Calculated properties

When the reaction NH3(g) → N(surface) + 3/2 H2(g) on N adsorbed on clean RuAl(110), coverage 8.0 nm⁻² (1.00 nm^2 surface supercell) is calculated with RPBE//r²SCAN+rVV10 (remark: r2SCAN+rVV10 missed its lab check; r2SCAN+rVV10's magnetism here may be an artefact; this coverage is unstable against its neighbours, or a lower structure was missed), the average reaction energy from zero to this coverage is 0.91 eV.
We ran PBE0-D3(BJ) on r²SCAN+rVV10 geometries on the reaction P-O + H2 → P-H + H-O of one molecule with one P-O bond in P2O5-SiO2 glass with an atomic ratio Si:P of 8:1 (model composition Si<sub>32</sub>P<sub>4</sub>O<sub>74</sub>) (minimum encountered when sampling such bonds) (remark: barely checked against measurements; the glass is a bond-switching model; probably about 0.2 eV too low, to judge by coupled cluster on molecules; a higher saddle may lie on the way; the H passes by way of another atom) and found that its transition state energy E<sub>TS</sub> (referenced to the free gas and pristine glass) is 2.03 eV.
When Cl trapped at a vacancy of Al in CoAl in Pm-3m (Cl next to 8 Co and 1 Al, including the vacancy's formation, Cl taken from Cl2 gas, removed Al referred to the pure element) is calculated with r²SCAN+rVV10 on rescaled r²SCAN geometries (remark: not checked against measurements; run without spin, though r2SCAN would give the crystal moments), the heat of solution without zero-point correction is 5.28 eV and the heat of solution with the ZPE correction calculated in r2SCAN is 5.30 eV.
When the fragmentation SiI<sub>2</sub>N(CH<sub>3</sub>)<sub>2</sub>(a) → N(CH<sub>3</sub>)<sub>2</sub>(a) + SiI<sub>2</sub>(a) on (210)-oriented TiSi with silicon termination (axis convention b < c < a) is calculated with harmonic transition-state theory on r²SCAN+rVV10//rev-vdW-DF2 (remark: the same calculation in rev-vdW-DF2 missed its lab check on barriers; a bond is so stretched that an adsorbate may be little more than its pieces; the barrier may be too low, as DFT didn't follow the whole path), the log10 of the reverse reaction rate per site in s⁻¹ at unit coverages and 300 °C is 1.7.
When wz-ZnO with a cation-site Be concentration of 16.7% (0 GPa, one Zn<sub>40</sub>Be<sub>8</sub>O<sub>48</sub> quasirandom supercell, spatially uniform +P to −P switching through P6_3/mmc) is calculated with DFT-PBEsol (remark: not checked against measurements), the polarization reversal barrier is 175.1 meV per formula unit, the energy offset of the reversed-polarization state from the starting state, without dopant migration is -0.2 meV per formula unit and the P<sub>s</sub> along c (ΔP/2) is 90.8 μC/cm².
We ran transition-state theory on optB88-vdW//r²SCAN+rVV10 on bis(tert-butylimido)bis(dimethylamido)molybdenum adsorbed on a full inhibitor layer of butylphosphonic acid (bound by BuPO3H2 + OH* → PC4H10O3* + H2O; 3.4 per nm²), less one molecule per cell, on a-SiO<sub>2</sub> with an OH site density of 4.1 sites/nm² (simulation cell cross-section 1.45 nm²) (remark: not checked against measurements; one patch of a glass that a learned potential made; the slab has a lower form; with estimated vibrations) and found that its activation energy for molecular desorption from the Arrhenius equation at 250 °C is 1.47 eV, its 150 °C rate constant for desorption as the intact molecule, as log10(k/s⁻¹) is 2.2, its 250 °C rate constant for desorption as the intact molecule, as log10(k/s⁻¹) is 5.6 and its 350 °C rate constant for desorption as the intact molecule, as log10(k/s⁻¹) is 7.8.
When tetragonal (P42/nmc) ZrO2 with Ti on 12.5% of the cation sites (clamped to the polar phase's (001) plane at -2% biaxial strain, in its own lowest orientation, one quasi-random Zr28Ti4O64 cell) is calculated with r²SCAN+rVV10, the crystal volume per cation-sublattice site is 32.48 Å³ and the average in-plane normal stress, (σ<sub>1</sub> + σ<sub>2</sub>)/2, tension positive is -9.3 GPa.
When Si<sub>3</sub>Ge (P-4m2) doped with indium to 2.5×10²⁰ cm⁻³ (0.694% of the silicon sites) (ordered alloy, periodic array of neutral dopants, site beside 2 Si and 2 Ge, at the undoped r2SCAN lattice, site symmetry mm2, no spin-orbit coupling) is calculated with TASK on r²SCAN geometries (remark: not checked against measurements; another form is close in energy, and other methods may prefer it), the Fermi level position below the valence band maximum of the undoped host at the same hole concentration with a jellium background is 0.164 eV.
When the gas-phase insertion transition state [SiH<sub>2</sub>Cl<sub>2</sub>···SiH<sub>2</sub>]‡ leading to SiH<sub>2</sub>ClSiH<sub>2</sub>Cl (singlet pathway) is calculated with ωB97X-D3(BJ), the breaking Si–Cl bond length is 2.17 angstrom, the Mayer bond index of the breaking Si···Cl bond is 0.81, the Si–Si bond-forming distance is 2.60 angstrom, the forming-bond Si-Si bond order (Mayer) is 0.56, the length of the forming Si–Cl bond is 2.35 angstrom and the Mayer bond order (MBO) of the Si–Cl bond being formed is 0.58.
When the polar o-phase of HfO<sub>2</sub> (Pca2₁) ((011) film, +1% biaxial strain, homogeneous switching with exchange of the polar and spacer layers) is calculated with DFT (LDA) (remark: the same calculation in r2SCAN+rVV10 missed its lab check; real films switch at far lower fields), the intrinsic E<sub>c</sub> from the steepest slope of the path (forward) is 18.3 MV/cm and the intrinsic coercive field from the maximum slope of the switching path, backward is 18.3 MV/cm.
We ran DFT-PBEsol on randomly distributed H_C substitutional defects in WC in P-6m2 (5.9 defects per 100 lattice sites, i.e. 12% of the C sublattice) and found that its RMS atomic displacement from lattice sites is 0.11 angstrom and its largest principal strain against the perfect crystal at equal volume (in any cell, uncertain by up to 2 points) is 0.6 %.
When wz-GaN with a cation-site B concentration of 16.7% (0 GPa, one Ga<sub>40</sub>B<sub>8</sub>N<sub>48</sub> quasirandom supercell, spatially uniform +P to −P switching through P6_3/mmc) is calculated with DFT (LDA) (remark: the same calculation in r2SCAN+rVV10 missed its lab check; real films switch at far lower fields), the intrinsic E<sub>c</sub> from the steepest slope of the path (forward) is 39.1 MV/cm and the intrinsic coercive field from the maximum slope of the switching path, backward is 38.1 MV/cm.
When C15 Al<sub>2</sub>Y (geometry optimized at the r²SCAN level) is calculated with HSE06 + Boltzmann transport with a constant relaxation time (remark: the same calculation in r2SCAN missed its lab check on Hall coefficients for a constant mean free path), the initial slope dρ_H/dB of the ordinary Hall resistivity at 295 K (negative if electron-like) is 3.22 ×10⁻¹⁰ m³/C.
We ran PBE0-D3(BJ) on r²SCAN+rVV10 geometries on one NO molecule in non-crystalline SiCN hydrogenated to 21 at.% H (cell formula Si<sub>46</sub>N<sub>32</sub>C<sub>26</sub>H<sub>28</sub>) (most stable site in a single supercell, center 2.16 Å from the nearest unperturbed host atom, shortest guest–host distance d(O–H) = 2.21 Å) (remark: not checked against measurements; the glass is a bond-switching model; the search can miss sites where the gas takes an electron or reacts; for the intact gas, which may also react with the glass) and found that its insertion energy (from the gas phase, negative when bound) is 0.00 eV.
We ran r²SCAN+rVV10 on a 180° domain wall on the (010) plane of Pca2_1 Zr<sub>0.821</sub>Ce<sub>0.179</sub>O<sub>2</sub> (tetragonal mode changing sign across the wall, no offset between polar layers, locally Pbca, one random occupation of a 168-site cell) and found that its lattice parameter a of a single domain is 5.316 angstrom, its lattice constant b (of a single domain) is 5.136 Å and its single-domain lattice parameter c is 5.169 angstrom.
When gaseous MoFCl5 is calculated with PBE0-D3(BJ), the coordination bond length Mo-F, central atom to ligand is 1.845 angstrom, the shortest Mo-Cl distance, centre to ligand is 2.260 angstrom, the max. Mo-Cl bond length (central atom to ligand) is 2.274 angstrom, the central Mo atomic charge from intrinsic atomic orbitals is 1.45 e and the q<sub>Bader</sub>(Mo), central atom is 2.50 e.
We ran optB88-vdW//rev-vdW-DF2 on the bond-breaking step MoCl<sub>5</sub>* → MoCl<sub>4</sub>* + chlorine adatom on molybdenum (110) with a preadsorbed CH<sub>3</sub> density of 7.1 nm⁻² (cell cross-section 1.12 nm^2) (remark: the same calculation in rev-vdW-DF2 missed its lab check on clean surfaces' barriers; the layer rearranges into a higher form than its reference, and a lower one may exist; the clean surface's value is doubtful) and found that its ΔE<sub>a</sub>,app (covered − clean), with gas-phase reference states is 4.73 eV.
We ran rev-vdW-DF2 on the decomposition step of surface-bound cyclic C(C)CHCHC(CC)CHCH to cyclic C(C)CCHC(CC)CHCH plus adsorbed H on Ru(0001) (remark: not checked against measurements) and found that its reaction energy E<sub>rxn</sub>, non-interacting separate adsorbates is 0.39 eV.
When the transition state for HCl + cyclo[OSiH<sub>2</sub>OSiH<sub>2</sub>] → HOSiH<sub>2</sub>OSiH<sub>2</sub>Cl in the gas phase (singlet path; second reactant: a molecular model of a siloxane ring of two Si; surface modeled: silica) is calculated with ωB97X-D3(BJ), the breaking H–Cl bond length is 1.66 angstrom, the Mayer bond index of the breaking H···Cl bond is 0.44, the breaking Si–O bond length is 1.77 angstrom, the Mayer bond index of the breaking Si···O bond is 0.80, the length of the forming H–O bond is 1.12 angstrom and the Mayer bond order (MBO) of the H–O bond being formed is 0.53.
We ran r²SCAN+rVV10 with HSE06 band edges on interstitial Mg in ZnTe in F-43m (optimal growth conditions for doping, Mg at -0.99 eV on a chemical-potential scale where the pure element is 0) (remark: a lower state may be missing; not checked against measurements) and found that its E<sub>form</sub> at the VBM (q = +2) is -0.18 eV, its E<sub>form</sub> at the VBM (q = +1) is 1.23 eV, its E<sub>form</sub> at the VBM (q = -1) is 5.65 eV, its E<sub>form</sub> at the VBM (q = -2) is 7.77 eV and its E<sub>form</sub> (E<sub>F</sub> at midgap) is 2.14 eV.
When the reaction [C2H3O2]* + MoF6 → F* + [C2H3O2]MoF5 at a full inhibitor layer of acetic acid (bound by AcOH + NH2* → C2H3O2* + NH3; 4.3 per nm²) on amorphous Si3N4 with 4.3 NH2 and 4.3 NH per nm² (1.16 nm² cell, gas at 10 Pa) is calculated with transition-state theory on rev-vdW-DF2//r²SCAN+rVV10 (remark: not checked against measurements; from a constrained structure, not a true saddle; its edge-sharing tetrahedra may be unusually reactive; one patch of a glass that a learned potential made; the slab has a lower form; with estimated vibrations), the log10 of the surface reaction rate constant relative to the adsorbed state, k in s⁻¹, T = 400 °C is 2.5.
When the (110) surface plane of Ni<sub>2</sub>Si in Pnma (outer planes as cut: Ni/Si/Si/Ni at depths of 0.0/0.1/0.4/0.5 Å, axes: 5.0 × 3.7 × 7.0 Å) is calculated with RPBE//rev-vdW-DF2 (remark: not checked against measurements), the specific surface energy (at mid-range chemical potentials) is 1.79 J/m².
We ran DFT (LDA) on Mn-doped monoclinic HfO<sub>2</sub> (P21/c) with Mn on 3.12% of cation sites and charge-compensating vacancies on 1.56% of O sites (zero external stress, random alloy modelled by one Hf<sub>31</sub>MnO<sub>63</sub> SQS) (remark: not checked against measurements) and found that its energy relative to the polar o-phase (Pca2_1) is -48.6 meV per formula unit.
When (2,4-dimethylpentadienyl)(ethylcyclopentadienyl)ruthenium adsorbed on a full inhibitor layer of butanethiol (bound by BuSH → C4H9S* + ½ H2; 5.6 per nm²) on TiN (100), bare (lateral cell area 1.78 nm², under 10 Pa of gas) is calculated with transition-state theory on rev-vdW-DF2//r²SCAN+rVV10 (remark: not checked against measurements; the reference layer relaxed to a lower form; with estimated vibrations), the common logarithm of the fraction of sites occupied by the intact molecule at equilibrium at 250 °C, disregarding reactions is -12.0.